Computed values

Formula; Space group; Case; Method; WF [eV]
(110)-oriented Pt5Ru surface; P4/mmm, tetragonal; 3.9 Å thick film; DFT-PBEsol; 5.8